DFT results

## Al2PAs (C2/m)
HSE06 results
calculated minimum direct band gap: 1.110 eV

## TlBi (P4/mmm)
r2SCAN results
remark: doubtful: it relaxed to a cell whose proportions differ from the given one's by over 8%
mean atomic volume: 31.8 Å³ per atom

## Sn3Mg3S5Te (P3m1)
MACE-MPA-0 (machine-learned potential) results
remark: without LO-TO splitting
ω_max(Γ): 344 1/cm

## Hf2Ti2CN (Pm)
PET-OMat-S (machine-learned potential) results
mean atomic volume: 14.4 Å³ per atom

## Mg2ZnO3 (Immm), pressure: 4 GPa
DD-RSH-CAM results
calculated band-gap energy: 6.64 eV

## ordered ZnS0.25Se0.5Te0.25 (P3m1)
r2SCAN results
mean atomic volume: 23.3 Å³ per atom

## FrLuS2 (P63/mmc)
r2SCAN results
softest optical mode frequency at q = 0 (negative if unstable): 34.34 1/cm
average ε_∞: 4.865
direction-averaged n(0): 2.206
birefringence n_∥ − n_⊥ relative to the optic axis: -0.081

## ordered Ge0.3Si0.7 (Imm2), -0.5% uniaxial deformation along [010]
HSE06 results
calculated band-gap energy: 0.99 eV
lab value: Ge0.3Si0.7 (alloy, amorphous): optical gap = 1.5 eV (film, hydrogenated amorphous alloy)

## ordered In0.25Ga0.25Al0.5P (I-4)
r2SCAN results
formation energy per atom: -0.59 eV atom⁻¹

## Mg2Zn3S3Te2 (R3m), +2% uniaxial strain along [1-100]
r²SCAN+rVV10 results
E_strained − E_unstrained: 2.063 meV atom⁻¹
uniaxial normal stress (compression negative): 1.379 GPa

## SbOCl2Br (C2/m)
r²SCAN-L results
m_e*: 1.24 m_e

## NbW5Mo2 (I4/mmm)
PBEsol results
second-order elastic constant C33: 508.8 GPa
second-order elastic constant C44: 118.7 GPa
Hill-averaged Poisson ratio: 0.301
longitudinal sound velocity v_l (polycrystalline): 5.470 km/s
speed of sound (shear waves, polycrystal): 2.918 km/s
Debye characteristic temperature from elastic data: 386.9 K

## TiNbSi4C6 (Pmm2)
PBEsol results
Debye characteristic temperature from elastic data: 680.3 K

## ScIn2N3 (P-3m1), -1.5% biaxial strain in the (0001) plane, other dimensions held
GW (G0W0 from HSE06) results
calculated minimum direct band gap: 2.445 eV

## LiHfRhSn (F-43m)
RPA@r²SCAN results
formation energy per atom: -0.78 eV atom⁻¹

## Na2ZnGeSeS3 (Cm)
LDA results
m_e*: 0.22 m_e

## AsSeBr (P3m1), at the lattice parameters of AsSeCl
rev-vdW-DF2 results
calculated band-gap energy: 0.95 eV

## ordered Mg0.5Cd0.5Se (P4/mmm)
rev-vdW-DF2 results
mean atomic volume: 22.0 Å³ per atom

## AgCuSn (Cc)
PET-OMat-S (machine-learned potential) results
formation energy per atom: 0.09 eV atom⁻¹

## V3Ru (Immm)
HSE06 results
formation energy per atom: -0.43 eV atom⁻¹

## ordered PtTa0.75Nb0.25 (I4/mmm)
optPBE-vdW results
mean atomic volume: 16.6 Å³ per atom

## ilmenite-type MnNiO3, -1% isotropic strain within the (0001) plane
ωB97X results
total magnetic moment per atom: 0.20 Bohr magnetons per atom
lab value: unstrained MnNiO3 (R-3): saturation moment per atom = 0.152 μB (0 K)

## ordered CsCl0.2I0.8 (Immm)
rev-vdW-DF2 results
mean atomic volume: 54.7 Å³ per atom

## RhInBr6 (C2)
LDA results
G_VRH: 11.38 GPa
aggregate Young's modulus Y (VRH): 29.42 GPa
Hill-averaged Poisson ratio: 0.293